DFT results

When a neutral F atom interacting with a neutral Pb atom in vacuum (unrestricted formalism, lowest electronic state obtained) is calculated with scalar-relativistic r2SCAN, the net number of unpaired spins (1.3 Å apart) is 1, the net number of unpaired spins (1.4 Å apart) is 1, the net number of unpaired spins (1.5 Å apart) is 1, the net number of unpaired spins (1.6 Å apart) is 1 and the net number of unpaired spins (1.8 Å apart) is 1.
We ran r2SCAN+rVV10 on an inhibitor layer of phenol (bound by phenol + OH* → C6H5O* + H2O) on amorphous Al$_{2}$O$_{3}$ film surface with an areal OH density of 7.2/nm² (surface cell area 1.11 nm², 0.9 molecules nm⁻²) (remark: one patch of a glass that a learned potential made; the slab has a lower form) and found that its mean length of the O-Al bonds to the surface is 1.75 Å, its mean Bader charge of a molecule's largest adsorbed fragment is -0.87 e and its change in the cell's dipole moment from the uninhibited surface (positive if its positive end points outward) is -0.15 e Å.
When polar orthorhombic (Pca21) HfO2 with Sn on 6.25% of the cation sites and uncompensated vacancies on 1.56% of the O sites (stress-free, one quasi-random Hf30Sn2O63 cell) is calculated with PBEsol (remark: not checked against measurements), the Hill bulk modulus is 200 GPa and the Hill shear modulus is 105 GPa.
We ran PBEsol on tetragonal (P42/nmc) HfO2 with Ba on 3.12% of the cation sites and compensating vacancies on 1.56% of the O sites (clamped to the polar phase's (001) plane at +2% biaxial strain, in its own lowest orientation, one quasi-random Hf31BaO63 cell) (remark: not checked against measurements; the tetragonal cell is distorted, and is tetragonal only on average) and found that its mean optical permittivity is 5.05.